clean (110) surface of tungsten in comparison with amorphous SiO2 bearing 4.1 OH per square nanometer, initial uptake of HfI4 after the inhibitor acetylacetone (enol) (100 Pa; a full layer wherever it stays), precursor pressure of 10 Pa / transition-state theory on r2SCAN+rVV10 (no better than guessing on published processes) (remark: this method missed its lab check on sticking probabilities; first steps on ideal surfaces, not a film's selectivity; one patch of a glass that a learned potential made; the limits are for a further step that takes 1 s or no time; the reference surface relaxed to a lower form; the slab has a lower form; this approach missed its lab check on selectivity) / lower bound on log10 of the ratio of uptake rates, W(110) to SiO2, at 250 °C -16.7 / lower bound on log10 of the ratio of uptake rates, W(110) to SiO2, at 350 °C -16.8 / upper bound of log_10(r_W(110)/r_SiO2), r = uptake rate, at 250 °C -15.5 / upper bound of log_10(r_W(110)/r_SiO2), r = uptake rate, at 350 °C -13.9